Within r2SCAN meta-GGA, C4 Ge1 Si3 (Pmm2, orthorhombic) (pressurized to 2 GPa) is found to have a N(E) within ~0.2 eV of EF of 0.172 states/eV per atom.
Within DFT (PBEsol), the Nb-Fe-Zn compound NbFeZn2 (P4/mmm, tetragonal) is found to have a N(E) within ~0.2 eV of EF of 0.551 states/eV per atom, a mean magnitude of the group velocity on the Fermi surface of 4.144 10⁵ m/s, a DOS spin polarization near EF of -16.81 % and a largest on-site spin moment of 2.444 μ_B.
Mo1 S2 Ta1 Te2 (P-6m2, hexagonal) (-1.6% axial strain in the [0001] direction) was studied in SCAN, where its N(E) within ~0.2 eV of EF equals 0.721 states/eV per atom.
NiO (nickel oxide) (Fm-3m, cubic) was studied in DFT (PBE) (remark: not the ground state), where its N(E) within ~0.2 eV of EF equals 0.657 states/eV per atom, its mean magnitude of the group velocity on the Fermi surface equals 3.456 10⁵ m/s, its DOS spin polarization near EF equals -1.69 % and its largest on-site spin moment equals 1.292 μ_B. Measurements on NiO (Fm-3m) find an ordered moment of 2 μB (for Ni, bulk).
Ge2 Si1 Sn1 (P3m1, trigonal) was studied in DFT (PBE), where its N(E) within ~0.2 eV of EF equals 0.084 states/eV per atom.
SiNi3 (Pm-3m) was studied in DFT-LDA (remark: doubtful), where its N(E) within ~0.2 eV of EF equals 0.440 states/eV per atom.
the Ir-Rh-Ni-Al compound IrRh2NiAl4 (Pmm2, orthorhombic) was studied in DFT (PBEsol), where its N(E) within ~0.2 eV of EF equals 0.416 states/eV per atom.
Within DFT-LDA, S1 Se1 Ti1 (P-6m2, hexagonal) (keeping the MoSSe lattice) is found to have a N(E) within ~0.2 eV of EF of 0.442 states/eV per atom.